Computed values

We ran r²SCAN on Cs3Ca2F7 (#139) and found that its bulk modulus K is 43 GPa.
When MgHgO2 (#166) is calculated with r²SCAN, the bulk modulus K is 107 GPa.
We ran r²SCAN on La2Al3Ge4 (#64) and found that its bulk modulus K is 73 GPa.
When TlCuAsO4 (#15) is calculated with r²SCAN, the bulk modulus K is 25 GPa.
We ran r2SCAN+rVV10 on CaBi2O(BO3)2 (#62) and found that its bulk modulus K is 61 GPa.
When UFeGa5 (#123) is calculated with r²SCAN, the bulk modulus K is 94 GPa.
When Mo2Ni6Rh (C2/m) is calculated with r²SCAN, the bulk modulus K is 255 GPa.
We ran r²SCAN on SrSc2Pd3 (#123) and found that its bulk modulus K is 82 GPa.